Calculated properties

1. clean (100)-oriented TiN surface, surface Ti atom (bonded to 5 N, and to Si of the adsorbate; 0.1 Å below the adsorbate-free surface's top heavy atom) beside reacted SiHCl3 (split into Cl2HSi (on Ti) and Cl (on Ti)), coverage 0.86 per nm²: r2SCAN on r2SCAN+rVV10 geometries (remark: other products may be lower) Ti Bader charge (ground state) 1.80 e, Bader charge of Ti with the core hole (hole charge included) 1.42 e
2. rutile TiO2 (space group P4_2/mnm), point defect Zn_Ti, charge -2, atom: Ti with 6 O at 1.88 to 2.00 Å, 2.9 Å from the defect: r²SCAN net Bader charge on Ti in the ground state 2.34 e, Bader charge difference Δq of Ti (defective minus pristine crystal) -0.01 e
3. bare (001) surface of C54-TiSi2, surface Ti atom (bonded to 8 Si, and to N of the adsorbate; 0.2 Å above the adsorbate-free surface's top heavy atom; one of 2 alike) beside intact adsorbed SiH2(NEt2)2, coverage 0.64 per nm²: r2SCAN on r2SCAN+rVV10 geometries (remark: the thin slab distorts; the surface is metastable, as it has a lower form; partly dissociated, with a bond stretched by over 18%) Ti Bader charge (ground state) 1.39 e, Bader charge of Ti with the core hole (hole charge included) 0.99 e
4. sandwich of non-crystalline HfO2 between TiN(001) slabs (oxygen content raised by 5.2 atoms per nm²), Ti atom (bonded to 2 O at 1.91 to 1.94 Å and 5 N at 2.11 to 2.62 Å; 0.4 Å outside the electrode's outer plane) in a stack: r²SCAN (remark: one small model of the interface; the stack has a lower, rebuilt form) Ti Bader charge (ground state) 2.09 e